At the DFT-r2SCAN level, AuMo/amorphous Al₂O₃ (remark: a learned potential made the glass; this method failed a lab check: effective work function on HfO₂) shows an effective metal work function of 4.461 eV.
At the DFT-r2SCAN level, crystalline V₃Zr/amorphous HfO₂, with 2 interfacial O atoms per nm² (remark: a learned potential made the glass; this method failed its lab check) shows an effective metal work function of 3.528 eV.
According to DFT-r2SCAN, AlHf/amorphous SiO₂ (remark: a learned potential made the glass) has an effective metal work function of 3.932 eV and a work function of the metal surface exposed by separating the interface of 3.861 eV.
According to DFT-r2SCAN, crystalline Hf₃WC₄/amorphous HfSiO₄ (remark: a learned potential made the glass; this method failed its lab check) has an effective metal work function of 4.253 eV.
At the DFT-r2SCAN level, Os₃Cr/amorphous HfSiO₄ (remark: a learned potential made the glass; this method failed a lab check: effective work function on HfO₂) shows an effective metal work function of 4.596 eV.
At the DFT-r2SCAN level, crystalline Ir₃Pd/amorphous ZrO₂, with 4.5 interfacial O atoms per nm² (remark: a learned potential made the glass; this method failed its lab check) shows an effective metal work function of 5.727 eV.
At the DFT-r2SCAN level, Zn₃Mo/amorphous ZrO₂ (remark: a learned potential made the glass; this method failed a lab check: effective work function on HfO₂) shows an effective metal work function of 3.898 eV.
According to DFT-r2SCAN, Mn₃Co/amorphous HfO₂ (remark: a learned potential made the glass; this method failed a lab check: effective work function on HfO₂) has an effective metal work function of 4.151 eV.
According to DFT-r2SCAN, crystalline TaW/amorphous HfO₂, with 7 interfacial O atoms per nm² (remark: a learned potential made the glass; this method failed its lab check) has an effective metal work function of 4.181 eV.
According to DFT-r2SCAN, Al on amorphous SiO2 (remark: a learned potential made the glass) has an effective metal work function of 3.903 eV, a work function of the metal surface exposed by separating the interface of 4.117 eV and a work of adhesion W_ad for rigid separation of 0.913 J/m².
At the DFT-r2SCAN level, crystalline WZr/amorphous ZrO₂, with 2 interfacial O atoms per nm² (remark: a learned potential made the glass; this method failed its lab check) shows an effective metal work function of 3.875 eV.
According to DFT-r2SCAN, HfPd on amorphous SiO2 (remark: a learned potential made the glass) has an effective metal work function of 3.993 eV and a work function of the metal surface exposed by separating the interface of 3.864 eV.
According to DFT-r2SCAN, crystalline Nb₃MoN₄/amorphous ZrO₂, with 2 interfacial O atoms per nm² (remark: a learned potential made the glass; this method failed its lab check) has an effective metal work function of 4.227 eV.
According to DFT-r2SCAN, Ti₃La/amorphous SiO₂ (remark: a learned potential made the glass) has an effective metal work function of 3.176 eV, a work function of the metal surface exposed by separating the interface of 2.615 eV and a work of adhesion W_ad for rigid separation of 2.339 J/m².
According to DFT-r2SCAN, Ca3Ni on amorphous ZrO2 (remark: a learned potential made the glass; this method failed a lab check: effective work function on HfO₂) has an effective metal work function of 3.526 eV.
According to DFT-r2SCAN, crystalline Ta3ZrN4 on amorphous HfO2 with 4.5 O/nm² between them (remark: a learned potential made the glass; this method failed its lab check) has an effective metal work function of 4.403 eV.
According to DFT-r2SCAN, crystalline AlMg/amorphous Al₂O₃ (remark: a learned potential made the glass; this method failed its lab check) has an effective metal work function of 3.280 eV.
According to DFT-r2SCAN, BeNb/amorphous Al₂O₃ (remark: a learned potential made the glass; this method failed a lab check: effective work function on HfO₂) has an effective metal work function of 3.821 eV.
At the DFT-r2SCAN level, crystalline MoNbN₂/amorphous ZrO₂ (remark: a learned potential made the glass; this method failed its lab check) shows an effective metal work function of 3.559 eV.
At the DFT-r2SCAN level, RuW/amorphous SiO₂ (remark: a learned potential made the glass) shows an effective metal work function of 4.113 eV, a work function of the metal surface exposed by separating the interface of 4.333 eV and a work of adhesion W_ad for rigid separation of 1.164 J/m².
At the DFT-r2SCAN level, crystalline WAlN₂/amorphous ZrO₂ (remark: a learned potential made the glass; this method failed its lab check) shows an effective metal work function of 3.889 eV.
According to DFT-r2SCAN, Cd3V on amorphous SiO2 (remark: a learned potential made the glass) has an effective metal work function of 3.773 eV, a work function of the metal surface exposed by separating the interface of 3.895 eV and a work of adhesion W_ad for rigid separation of 0.266 J/m².
According to DFT-r2SCAN, Y₃Mo/amorphous HfO₂ (remark: a learned potential made the glass; this method failed a lab check: effective work function on HfO₂) has an effective metal work function of 3.267 eV.
At the DFT-r2SCAN level, largely disordered CaZr/amorphous HfO₂ (remark: a learned potential made the glass; this method failed its lab check) shows an effective metal work function of 3.296 eV.